We ran r2SCAN on YFeGa (Imma) and found that its bulk modulus is 84 GPa.